* NiPdCo4 in Amm2: PBEsol volume per atom 11.2 Å3/atom
* TlSbP2S6 in P21, Cd substituting for Tl, 1 in 4: r2SCAN calculated energy gap between occupied and unoccupied states 0.885 eV
* Ta4Mg5 in I4/mmm: PET-OMAD-S (machine-learned potential) bulk modulus K 71 GPa
* Hf2PdGe2 in P4/mbm: PET-MAD-S 1.6 (machine-learned potential) formation enthalpy -0.72 eV/atom
* Cu2HgO4 in I41/amd, neutral Hg vacancy, 28-atom cell: r²SCANh (remark: doubtful) calculated widest band gap in the vicinity of the Fermi level 0.558 eV
* SnGeHf2Br12 in C2/m: PBEsol (remark: doubtful: it includes the strain energy of another functional's geometry) mixing energy relative to SnHfBr6 and GeHfBr6 in the C2/m structure 0.678 meV atom⁻¹
* Sr4Ba4Si3Ge in P-43m: HSE06 formation enthalpy -0.41 eV/atom
* BiPt2Se3 in R-3m, Pb atom occupying a Bi lattice site (Pb_Bi), 1 in every 4 substituted: r2SCAN (remark: doubtful: it includes the strain energy of another functional's geometry) substitutional energy -0.47 eV
* Mn5VTa4 (101) surface in P4/mmm, 8.8-Å-thick slab: HSE06 density of states within about 0.2 eV of the Fermi energy 0.309 states/eV per atom
* HfTi3Zn4 in P4/mmm, neutral Hf vacancy, 32-atom cell, from the pure elements: SevenNet-l3i5+D3(BJ) (machine-learned potential) ΔE_f 1.98 eV
* In3Rh2 (0001) surface in P-3m1, 21.9-Å-thick slab: TASK WF 4.14 eV
* Ga2Cu2LaMg (11-20) surface in P-3m1, 8.5-Å-thick slab: HSE06 density of states within about 0.2 eV of the Fermi energy 0.593 states/eV per atom
* PdCs2Te2 in Pbam, Ga atom occupying a Pd lattice site (Ga_Pd), 1 in every 8 substituted: optB88-vdW substitutional energy 0.97 eV
* Si3C2Ge in Pmn21: r2SCAN volume per atom 12.8 Å3/atom
* BiSF in Pnma, neutral F self-interstitial (F_i), 24-atom supercell, referenced to the pure elements: LDA (remark: doubtful: it includes the strain energy of another functional's geometry) ΔE_f -0.92 eV
* TiS in P63/mmc, Sc substituting for Ti, 1 in 18: PET-OMat-S (machine-learned potential) substitutional energy -0.48 eV
* D019 Ir3W, Al atom occupying a W lattice site (Al_W), 1 in every 6 substituted: r2SCAN substitutional energy -1.04 eV
* SrCaGe in F-43m, (110) surface, 13.0 Å film: PBEsol+D3(BJ) (remark: doubtful: it includes the strain energy of another functional's geometry) surface energy 0.95 J m-2
* Ag2BiAlS4 in Pmn21, Pb substituting for Ag, 1 in 8: r2SCAN calculated widest band gap in the vicinity of the Fermi level 1.046 eV, calculated energy gap between occupied and unoccupied states 0.000 eV
* CuRuYLa (110) surface in F-43m, 12.2-Å-thick slab: optB86b-vdW WF 3.17 eV
* Bi2ZnSr6 in P31m: LDA density of states within about 0.4 eV of the Fermi energy 0.786 states/eV per atom
* NiPd4Mg5 in P4/mmm, Pt atom occupying a Pd lattice site (Pt_Pd) (next to 8 Mg, 1 Ni and 5 Pd), 1 in every 16 substituted: PET-OMat-S (machine-learned potential) substitutional energy -0.28 eV
* GeSiC3 in Cm, neutral C monovacancy (V_C) (next to 3 C), 50-site supercell: HSE06 density of states within about 0.4 eV of the Fermi energy 0.106 states/eV per atom
* SnSr2I6 in C2/m, 2D form, layer count 2: rVV10 harmonic average of the effective mass of holes over crystal directions 1.197 m_e